As(i) in 3R-indium monoselenide (atoms exchanged with reservoirs of the pure elements) was studied in HSE06 (remark: a lower state may be missing; not checked against measurements), where its midgap formation energy equals 2.14 eV, its favored charge state for the Fermi level at the gap center equals 0.00 e, its defect formation energy at the valence band maximum (q = +1) equals 1.69 eV, its defect formation energy at the valence band maximum (q = 0) equals 2.14 eV and its defect formation energy at the valence band maximum (q = -1) equals 2.98 eV.
Within rev-vdW-DF2 with HSE06 band edges, Zn(Li) in ferroelectric lithium tantalate (R3c) (atoms exchanged with reservoirs of the pure elements) (remark: not checked against measurements) is found to have a midgap formation energy of 1.36 eV and a favored charge state for the Fermi level at the gap center of 1 e.
B(Ge) in GeSi3 (P-4m2) (ordered alloy, elemental reference states for all atomic chemical potentials) was studied in r2SCAN with HSE06 band edges (remark: not checked against measurements), where its midgap formation energy equals 0.62 eV and its favored charge state for the Fermi level at the gap center equals -1 e.
Sn on S's site in zinc-blende CdS (F-43m) (with the pure elements as reservoirs) was studied in rev-vdW-DF2 with HSE06 band edges (remark: not checked against measurements), where its midgap formation energy equals 3.49 eV and its favored charge state for the Fermi level at the gap center equals 1 e.
Within rev-vdW-DF2 with HSE06 band edges, P on O's site in HfZrO4 (P-1) (an ordered alloy, on the 2i site with 1 Hf + 2 Zr + 1 O neighbours at a mean 2.20 Å, with the pure elements as reservoirs) (remark: not checked against measurements) is found to have a midgap formation energy of 7.09 eV and a favored charge state for the Fermi level at the gap center of 3 e.
Pt(i) in 2H-tungsten diselenide (atoms exchanged with reservoirs of the pure elements) was studied in rev-vdW-DF2 with HSE06 band edges (remark: a lower state may be missing; not checked against measurements), where its midgap formation energy equals 2.30 eV and its favored charge state for the Fermi level at the gap center equals 0.00 e.
Within rev-vdW-DF2 with HSE06 band edges, Mg(Cd) in wurtzite cadmium selenide (P6_3mc) (atoms exchanged with reservoirs of the pure elements) (remark: not checked against measurements) is found to have a midgap formation energy of -1.43 eV and a favored charge state for the Fermi level at the gap center of 0.00 e.
W(Nb) in B-niobium(V) oxide (C2/c) (atoms exchanged with reservoirs of the pure elements) was studied in HSE06 (remark: a lower state may be missing; a hybrid suits this metal reservoir poorly; not checked against measurements), where its midgap formation energy equals 1.31 eV, its favored charge state for the Fermi level at the gap center equals 1 e, its defect formation energy at the valence band maximum (q = +1) equals -0.77 eV, its defect formation energy at the valence band maximum (q = 0) equals 2.85 eV and its defect formation energy at the valence band maximum (q = -1) equals 6.92 eV.
Within rev-vdW-DF2 with HSE06 band edges, Y(Ge) in zinc blende GeSi (atoms exchanged with reservoirs of the pure elements) (remark: not converged with the cell's size; not checked against measurements) is found to have a midgap formation energy of 1.71 eV and a favored charge state for the Fermi level at the gap center of -1 e.
Ge(P) in zinc blende aluminum phosphide (F-43m) (atoms exchanged with reservoirs of the pure elements) was studied in r2SCAN with HSE06 band edges (remark: not checked against measurements), where its midgap formation energy equals 2.59 eV and its favored charge state for the Fermi level at the gap center equals -1 e.
Within rev-vdW-DF2 with HSE06 band edges, Ti(Si) in 3C-silicon carbide (atoms exchanged with reservoirs of the pure elements) (remark: not checked against measurements) is found to have a midgap formation energy of 1.22 eV and a favored charge state for the Fermi level at the gap center of 0.00 e.
Within r2SCAN with HSE06 band edges, Rh on Si's site in Si2ON2 (Cmc21) (with the pure elements as reservoirs) (remark: not converged with the cell's size; not checked against measurements) is found to have a midgap formation energy of 7.81 eV and a favored charge state for the Fermi level at the gap center of -1 e.
Within HSE06, B on In's site in ZnInGaO4 (R3m) (with the pure elements as reservoirs) (remark: not checked against measurements) is found to have a midgap formation energy of 0.40 eV, a favored charge state for the Fermi level at the gap center of 0.00 e, a defect formation energy at the valence band maximum (q = +2) of -1.25 eV and a defect formation energy at the valence band maximum (q = 0) of 0.40 eV.
Within HSE06, P(i) in tungsten(VI) oxide (WO3) (P2_1/c) (atoms exchanged with reservoirs of the pure elements) (remark: a lower state may be missing; an unsure finite-size correction; not checked against measurements) is found to have a midgap formation energy of -5.63 eV, a favored charge state for the Fermi level at the gap center of 5 e and a defect formation energy at the valence band maximum (q = +5) of -13.42 eV.
Within r2SCAN with HSE06 band edges, B(Li) in ferroelectric lithium niobate (R3c) (atoms exchanged with reservoirs of the pure elements) (remark: not checked against measurements) is found to have a midgap formation energy of -0.50 eV and a favored charge state for the Fermi level at the gap center of 2 e.
Within rev-vdW-DF2 with HSE06 band edges, Sb(Te) in α-tellurium dioxide (P4_12_12) (atoms exchanged with reservoirs of the pure elements) (remark: not checked against measurements) is found to have a midgap formation energy of -0.68 eV and a favored charge state for the Fermi level at the gap center of -1 e.
Ti(Sc) in bixbyite scandia (Wyckoff 8a site with 6 O neighbours, mean distance 2.12 Å, chemical potentials set to the elemental phases) was studied in rev-vdW-DF2 with HSE06 band edges (remark: not checked against measurements), where its midgap formation energy equals 0.95 eV and its favored charge state for the Fermi level at the gap center equals 1 e.
Within HSE06, H(O) in magnesium aluminate spinel (atoms exchanged with reservoirs of the pure elements) (remark: not checked against measurements) is found to have a midgap formation energy of 4.81 eV, a favored charge state for the Fermi level at the gap center of 1 e and a defect formation energy at the valence band maximum (q = +1) of 1.22 eV.
Ti(Ge) in alpha-germanium selenide (atoms exchanged with reservoirs of the pure elements) was studied in rev-vdW-DF2 with HSE06 band edges (remark: not checked against measurements), where its midgap formation energy equals -0.40 eV and its favored charge state for the Fermi level at the gap center equals 1 e.
Ta(Zr) in zirconium dioxide (ZrO2) (Pca2_1) (atoms exchanged with reservoirs of the pure elements) was studied in HSE06 (remark: a hybrid suits this metal reservoir poorly; not checked against measurements), where its midgap formation energy equals 1.43 eV, its favored charge state for the Fermi level at the gap center equals 1 e, its defect formation energy at the valence band maximum (q = +1) equals -1.33 eV, its defect formation energy at the valence band maximum (q = 0) equals 3.37 eV and its defect formation energy at the valence band maximum (q = -1) equals 8.37 eV.
Within rev-vdW-DF2 with HSE06 band edges, B on In's site in bixbyite In2O3 (Ia-3) (on the 24d site with 6 O neighbours at a mean 2.19 Å, with the pure elements as reservoirs) (remark: not checked against measurements) is found to have a midgap formation energy of 0.14 eV and a favored charge state for the Fermi level at the gap center of 0.00 e.
F(i) in alpha-aluminum oxide (atoms exchanged with reservoirs of the pure elements) was studied in HSE06 (remark: a lower state may be missing; not checked against measurements), where its midgap formation energy equals 1.37 eV, its favored charge state for the Fermi level at the gap center equals -1 e, its defect formation energy at the valence band maximum (q = +3) equals -1.49 eV, its defect formation energy at the valence band maximum (q = +2) equals -0.77 eV, its defect formation energy at the valence band maximum (q = +1) equals 0.12 eV and its defect formation energy at the valence band maximum (q = -1) equals 5.42 eV.
Interstitial Li in cubic La2O3 (Ia-3) (with the pure elements as reservoirs) was studied in rev-vdW-DF2 with HSE06 band edges (remark: a lower state may be missing; not checked against measurements), where its midgap formation energy equals -1.05 eV and its favored charge state for the Fermi level at the gap center equals 1 e.
Within r2SCAN with HSE06 band edges, Mg(i) in alpha-quartz silica (atoms exchanged with reservoirs of the pure elements) (remark: a lower state may be missing; an unsure finite-size correction; not checked against measurements) is found to have a midgap formation energy of -0.32 eV and a favored charge state for the Fermi level at the gap center of 2 e.